MoSSe (P-3m1), atomically thin sheet, 1 monolayer by GGA-PBEsol (remark: doubtful) => ionization energy 6.05 eV
InSe (R3m), atomically thin sheet, number of layers: 2 by HSE03 => ionization energy 5.96 eV
monoclinic AlNbO<sub>4</sub>, (100) face, 17.5 Å thick film by PBE0@PBE => ionization energy 9.28 eV
BP, Ge substituting for B in a sheet, 1 in 16 by optB86b-vdW (remark: doubtful) => ionization energy 5.11 eV
SnGeSTe (Cm), (010) surface, 4.2 Å film by HSE06@PBE => ionization energy 5.26 eV
WSSe, Cr<sub>W</sub> in a sheet, 8.33% Cr substitution by LAK (remark: doubtful) => ionization energy 5.18 eV
InGaSeTe (P3m1), atomically thin sheet, number of layers: 3 by optB88-vdW (remark: doubtful) => ionization energy 5.17 eV
Zn<sub>6</sub>SeTe<sub>5</sub> (C2), (100) face, 19.1 Å thick film by GGA-PBE => ionization energy 5.16 eV
wurtzite ZnSe, (11-20) face, 6.1 Å thick film by LDA => ionization energy 5.95 eV; vs expt.: ZnSe (F-43m): ionisation energy 6.7 eV (approximate value)
β-Ag<sub>2</sub>Te, (010) face, 8.8 Å thick film by r²SCAN => ionization energy 4.88 eV
AgCuAl<sub>2</sub>O<sub>4</sub> (P-6m2), (11-20) face, 7.3 Å thick film by GGA-PBE => ionization energy 4.63 eV
Al2SeS (R3m), sheet, 1 layer by PBE+D3 (remark: doubtful) => ionization energy 6.11 eV
AlBN<sub>2</sub> (R3m), (11-20) face, 5.7 Å thick film by GGA-PBEsol => ionization energy 5.34 eV
Al<sub>2</sub>NP (R3m), (11-20) face, 6.9 Å thick film by HSE => ionization energy 5.75 eV
diamond-cubic Ge, (001) face, 4.3 Å thick hydrogen-passivated film by GGA-PBE => ionization energy 5.48 eV
NbVO5 (Cm), (010) surface, 9.2 Å film by r²SCAN+rVV10 => ionization energy 7.02 eV